compound, case, functional, remark, result
"H-transfer step from adsorbed CHCHO to the Mo(321) surface, CHCHO* → CCHO* + H*", -, harmonic transition-state theory on r²SCAN+rVV10//rev-vdW-DF2, the same calculation in rev-vdW-DF2 missed its lab check on barriers, "200 °C forward rate constant, log10(k/s⁻¹) 10.5; 300 °C forward rate constant, log10(k/s⁻¹) 11.0; 400 °C forward rate constant, log10(k/s⁻¹) 11.3; log10 of the reverse rate constant in s⁻¹ at 300 °C, per site at unit coverages 3.3"
reaction Ru(C2H5)Cp(CO)2* → Ru(C2H4)Cp(CO)2* + H* on Ru(0001) precovered with 5.0 C2H5 per nm², 1.59 nm² cell, harmonic transition-state theory on r²SCAN+rVV10//rev-vdW-DF2, "the same calculation in rev-vdW-DF2 missed its lab check on clean surfaces' barriers; the layer rearranges into a higher form than its reference, and a lower one may exist; the search may have missed a lower arrangement of the layer; may be too fast, as any rise to the separated fragments isn't counted", "200 °C forward rate constant, log10(k/s⁻¹) 3.0; 300 °C forward rate constant, log10(k/s⁻¹) 4.8; 400 °C forward rate constant, log10(k/s⁻¹) 6.1; log10 of the reactive sticking coefficient at 300 °C, neglecting site blocking by the layer -2.5"
dissociation of adsorbed CN into C* and N* on Rh(211), -, harmonic transition-state theory on optB88-vdW//rev-vdW-DF2, the same calculation in rev-vdW-DF2 missed its lab check on barriers, "200 °C forward rate constant, log10(k/s⁻¹) -4.0; 300 °C forward rate constant, log10(k/s⁻¹) -1.1; 400 °C forward rate constant, log10(k/s⁻¹) 1.0; log10 of the reverse rate constant in s⁻¹ at 300 °C, per site at unit coverages -0.7"
the reaction Ir(MeCp)(chd)* + H* → Ir(chd)* + MeCpH* on Ir(111), "MeCpH: 1-methylcyclopentadiene, chd: 1,3-cyclohexadiene", harmonic transition-state theory on RPBE//rev-vdW-DF2, "only an estimate, as no saddle converged", "log10 of the forward rate constant in site⁻¹ s⁻¹ at 200 °C and unit coverages 2.6; log10 of the forward rate constant in site⁻¹ s⁻¹ at 300 °C and unit coverages 4.3; log10 of the forward rate constant in site⁻¹ s⁻¹ at 400 °C and unit coverages 5.6; log10 of the reverse rate constant in s⁻¹ at 300 °C, per site at unit coverages -11.6"